DFT results

| Compound | Symmetry | Case | Functional | Frequency of the lowest Γ-point optical mode (negative values denote imaginary frequencies) [cm^-1] |
|---|---|---|---|---|
| triclinic AuBr3 | P-1 | external pressure of 1.5 GPa | r²SCAN+D3(BJ) | 40.98 |